First-principles data

InS, sheet | HSE06@PBE | E_vac − E_VBM: 6.92 eV
Rh₂CoZn₅ (space group P1̄) | DFT (PBE) | largest local magnetic moment (spin contribution): 0.970 Bohr magnetons
Ni₄GeSi₃ (space group R3), under uniaxial strain of +2.4% in the [11̄00] direction, other dimensions fixed | DFT (PBE) | DOS within ~0.2 eV of EF: 0.395 states/eV per atom | strain energy per atom: 4.462 meV/atom | uniaxial tensile stress (negative in compression): 5.031 GPa
PtCu3Sn4 (space group P2/m), -1% biaxial strain in the (010) plane | r2SCAN+SOC (remark: doubtful) | DOS within ~0.2 eV of EF: 0.327 states/eV per atom